PtNiCoAl3 [P4mm, #99] / PBEsol (remark: without LO-TO splitting) / top optical phonon: 367 cm-1
Pb3TeO4I2 [Amm2, #38] / r2SCAN+rVV10 / mean electron mass: 0.39 m_e
Nb4WC2N3 [P-6m2] / r²SCAN / resistivity from phonons at 300 K (in the basal plane): 22.63 μΩ cm / resistivity from phonons at 300 K (along c): 78.75 μΩ cm / electron-phonon coupling constant λ: 0.307 / electrons' mean free path at 300 K: 6.359 nm
ThCr2Si2-type BaZn2P2 / r²SCAN (remark: doubtful: the gap is so narrow that the bands may be crossed or inverted) / calculated smallest direct gap: 0.624 eV
FePb2 [Fmmm, #69] / optB86b-vdW+SOC / density of states within about 0.4 eV of the Fermi level: 0.805 states/eV per atom / largest spin moment on one atom: 2.280 μB / largest orbital moment on one atom, in size: 0.200 μB
Ni2AuGa [Cmmm, #65] / HSE06 / volume: 13.1 Å³/atom
Ag2HgGeSSe3 [Cm, #8] / r²SCAN (remark: doubtful: the gap is so narrow that the bands may be inverted) / mean electron mass: 0.06 m_e
InAl3As4 [P-43m, #215] / mBJ / calculated smallest direct gap: 2.135 eV
TiNbC2 [R3m, #160] / PBEsol / bulk modulus: 276 GPa
ZnAlGaSe3Te [P1, #1] / r²SCAN / static permittivity: 9.5
SrGeF6 [Fm-3m] / PBEsol / bulk modulus: 54 GPa
BaCaSe2 [P63/mmc, #194], in the unit cell of BaCaS2 / HSE06 / calculated band gap: 2.40 eV
YIn2GaN4 [Pm, #6] / PBEsol (remark: without LO-TO splitting) / top optical phonon: 632 cm-1
Sr2HfSnO6 [C2/m, #12] / AM05 / energy of formation: -2.86 eV/atom
NaAlS2 [I-4m2] / rMGGAC / mean electron mass: 0.70 m_e
ScPdCu3Ni [R3m, #160] / r²SCAN / calculated band gap: 0.00 eV